When an N DB with two Si back bonds near the Si3N4/GaN interfaces on the polar faces (3.3 Å into the amorphous Si3N4 from interface 1, the Ga face, (0001), of GaN against Si3N4, total charge +1, reaction: N-H + H on an anion → bare N + H2) is calculated with DFT-r2SCAN (remark: one path at one site in one model; not checked against measurements), the initial-state energy relative to an isolated neutral dangling bond, gas-phase H2 and a hole at the valence-band maximum of GaN is -3.70 eV. We ran HISS on a threefold-coordinated Ga atom with one dangling bond and three N neighbours, near the interface between SiO2 and the polar faces of GaN (0.7 Å into the GaN from interface 1, the Ga face, (0001), of GaN against SiO2, total charge +1, reaction: Ga-H + H on an anion → bare Ga + H2) (remark: one path at one site in one model; not checked against measurements) and found that its initial-state energy relative to an isolated neutral dangling bond, gas-phase H2 and a hole at the valence-band maximum of GaN is -3.57 eV, its ΔE of the transition state vs. lone neutral DB, free H2 and one hole at E_VBM(GaN) is -3.07 eV and its energy of the final state with respect to the bare neutral dangling bond, a free H2 molecule and a hole at the GaN valence band maximum is -3.28 eV.